r2SCAN run on Y₃Pd₄Si₄ (space group Immm, orthorhombic) finished: mean atoms-in-molecules (AIM) basin volume for Y = 14.7 Å^3, mean atoms-in-molecules (AIM) basin volume for Pd = 19.5 Å^3, mean atoms-in-molecules (AIM) basin volume for Si = 18.5 Å^3
r²SCAN+rVV10 run on KTl₂TaSe₄ (space group I4̄2m, tetragonal) finished: volume = 30.7 Å³ per atom
r2SCAN run on Rb4PaF10 (space group C2/m) finished: m_e* = 12.00 m_0
r2SCAN run on LuNiGe₂ (space group Immm, orthorhombic) finished: volume-normalised absorption cross-section of a small spherical particle in water over 400–700 nm = 13 μm²/μm³, volume-normalised absorption cross-section of a small spherical particle in water over 700–1350 nm = 5.7 μm²/μm³